- Fe₆Ge₃LuSi₃ (P-6m2, #187), +0.8% uniaxial strain along [0001]: DFT-PBEsol (remark: doubtful) ΔE vs. the undeformed cell 0.746 meV atom⁻¹
- zinc-blende CdTe (F-43m), -0.5% uniaxial strain along [111]: DFT-PBEsol ΔE vs. the undeformed cell 0.161 meV atom⁻¹, σ (uniaxial, tension positive) -0.251 GPa
- W3MoO12 (Pmm2), -3% biaxial strain in the (001) plane: PET-OMat-S (machine-learned potential) ΔE vs. the undeformed cell 35.85 meV atom⁻¹, average in-plane stress (σxx + σyy)/2 (tensile > 0) -13.08 GPa
- BaO₆SrTi₂ (Fm-3m, #225), +1.5% uniaxial strain along [111]: rigid-ion Morse (force field) ΔE vs. the undeformed cell 2.625 meV atom⁻¹, σ (uniaxial, tension positive) 4.485 GPa
- FeNiB2 (Amm2), +1.5% uniaxial strain along [100]: PET-OMat-S (machine-learned potential) ΔE vs. the undeformed cell 1.517 meV atom⁻¹, σ (uniaxial, tension positive) 4.098 GPa
- B₄Ir₅ (P6₃/mmc, #194), +2% biaxial strain in the (0001) plane: DFT-PBEsol (remark: doubtful) ΔE vs. the undeformed cell 8.067 meV atom⁻¹
- Al2GaP2As (P3m1), +1% uniaxial strain along [11-20]: MACE-MPA-0+D3(BJ) (machine-learned potential) ΔE vs. the undeformed cell 0.739 meV atom⁻¹, σ (uniaxial, tension positive) 1.119 GPa
- S₂Ti (P-3m1, #164), +1.5% biaxial strain in the (0001) plane: r2SCAN+rVV10 ΔE vs. the undeformed cell 4.503 meV atom⁻¹, average in-plane stress (σxx + σyy)/2 (tensile > 0) 2.586 GPa
- Co₃GeNiSi₃ (R3, #146), +2% biaxial strain in the (0001) plane: GFN1-xTB (tight binding) ΔE vs. the undeformed cell 6.297 meV atom⁻¹, average in-plane stress (σxx + σyy)/2 (tensile > 0) 3.973 GPa
- AlInO₃ (Cc, #9), +3% uniaxial strain along [010]: DFT-PBE ΔE vs. the undeformed cell 3.566 meV atom⁻¹, σ (uniaxial, tension positive) 2.590 GPa
- C₄GeSi₄Sn (Imm2, #44), +3% biaxial strain in the (001) plane, other dimensions held: DFT-PBEsol (remark: doubtful) ΔE vs. the undeformed cell 24.14 meV atom⁻¹
- LuF3 (P-3m1), -3.6% uniaxial strain along [0001]: DFT (LDA) ΔE vs. the undeformed cell 23.14 meV atom⁻¹, σ (uniaxial, tension positive) -15.49 GPa
- Ba3Si6N4O9 (P3), +3% biaxial strain in the (0001) plane, other dimensions held: DFT-PBEsol ΔE vs. the undeformed cell 17.71 meV atom⁻¹, average in-plane stress (σxx + σyy)/2 (tensile > 0) 6.562 GPa
- ZrSn2PtSe8 (C2/m), +4.5% shear strain between [001] and [010]: DFT-r2SCAN ΔE vs. the undeformed cell 2.628 meV atom⁻¹, τ 0.713 GPa
- HfO₁₂Pb₄Sn₂Zr (Amm2, #38), +1% biaxial strain in the (100) plane: DFT-PBE (remark: doubtful: it includes the strain energy of another functional's geometry) ΔE vs. the undeformed cell -5.343 meV atom⁻¹
- O₃SiZn (R32, #155), -3% uniaxial strain along [0001]: DFT-PBEsol ΔE vs. the undeformed cell 9.968 meV atom⁻¹, σ (uniaxial, tension positive) -11.68 GPa
- HfSi₂Zr (Pmc2₁, #26), +1.6% biaxial strain in the (010) plane, other dimensions held: SevenNet-l3i5 (machine-learned potential) ΔE vs. the undeformed cell 8.645 meV atom⁻¹, average in-plane stress (σxx + σyy)/2 (tensile > 0) 4.771 GPa
- Cs2O (R-3m), +4.5% shear strain between [0001] and [1-100]: revPBE+D3(BJ) ΔE vs. the undeformed cell 0.517 meV atom⁻¹, τ 0.091 GPa
- B₈CrFe (P2/m, #10), +1.5% uniaxial strain along [100]: MACE-MPA-0 (machine-learned potential) ΔE vs. the undeformed cell 2.260 meV atom⁻¹, σ (uniaxial, tension positive) 6.563 GPa
- CaO₆PbSrTi (I-4, #82), -0.75% biaxial strain in the (001) plane: DFT-HSE06 (remark: doubtful: it includes the strain energy of another functional's geometry) ΔE vs. the undeformed cell 1.597 meV atom⁻¹
- elpasolite Cs₂F₆InK, +3% shear strain between [110] and [001]: DFT (LDA) ΔE vs. the undeformed cell 0.765 meV atom⁻¹, τ 0.418 GPa
- B₂CoNi (P2₁/m, #11), -0.8% uniaxial strain along [001]: DFT-PBEsol ΔE vs. the undeformed cell 0.546 meV atom⁻¹, σ (uniaxial, tension positive) -2.797 GPa
- L21 Fe₂SnTi, -1.6% biaxial strain in the (001) plane: DFT-r2SCAN ΔE vs. the undeformed cell 9.525 meV atom⁻¹, average in-plane stress (σxx + σyy)/2 (tensile > 0) -6.929 GPa
- AlGaN₂ (P3m1, #156), +2% biaxial strain in the (11-20) plane, other dimensions held: PBE+D3 ΔE vs. the undeformed cell 11.47 meV atom⁻¹, average in-plane stress (σxx + σyy)/2 (tensile > 0) 8.383 GPa
- GeMoS₈Y₂ (I-4m2, #119), -1% biaxial strain in the (001) plane: PET-OMat-S (machine-learned potential) ΔE vs. the undeformed cell 1.261 meV atom⁻¹, average in-plane stress (σxx + σyy)/2 (tensile > 0) -0.826 GPa
- HfO₄Zr (Pmmn, #59), +1.6% uniaxial strain along [001], other dimensions held: DFT-PBE ΔE vs. the undeformed cell 1.962 meV atom⁻¹, σ (uniaxial, tension positive) 3.828 GPa
- Ag₅Ba (P6/mmm, #191), -1.6% biaxial strain in the (0001) plane: PET-OMat-S (machine-learned potential) ΔE vs. the undeformed cell 2.499 meV atom⁻¹, average in-plane stress (σxx + σyy)/2 (tensile > 0) -1.106 GPa
- Mg3Ti2O7 (Cmc21), +2.4% biaxial strain in the (001) plane: DFT-PBEsol ΔE vs. the undeformed cell 9.833 meV atom⁻¹, average in-plane stress (σxx + σyy)/2 (tensile > 0) 6.636 GPa
- BeZnSeTe (Pmm2), +2.4% biaxial strain in the (100) plane: DFT (LDA) ΔE vs. the undeformed cell 5.684 meV atom⁻¹, average in-plane stress (σxx + σyy)/2 (tensile > 0) 1.689 GPa
- NbO₅Ta (P2/m, #10), -2.25% uniaxial strain along [010], other dimensions held: SevenNet-l3i5 (machine-learned potential) ΔE vs. the undeformed cell 3.673 meV atom⁻¹, σ (uniaxial, tension positive) -2.817 GPa
- 2H-Se₂W (P6₃/mmc, #194), +1.2% biaxial strain in the (0001) plane: PBE+D3(BJ) ΔE vs. the undeformed cell 3.832 meV atom⁻¹, average in-plane stress (σxx + σyy)/2 (tensile > 0) 2.693 GPa
- WMoTe4, sheet, -2.4% biaxial strain in its plane: CHGNet 0.3.0 (machine-learned potential) ΔE vs. the undeformed cell 10.43 meV atom⁻¹, average in-plane stress (tensile positive) -1.685 N/m